Calculated properties

Si-O bond-breaking step in wet etching of low-k SiCOH (modeled by the Si(OSiH3)2(CH3)-OSiH3 cluster) by H3PO4 in water, explicit solvation by 3 further H2O, 1 mol dm⁻³ etchant, by an associative mechanism
functional: ωB97M-V/SMD//B3LYP-D4
remark: this method missed its lab check
electronic energy of the intermediate relative to the separated reactants (adduct): 1.3 kJ/mol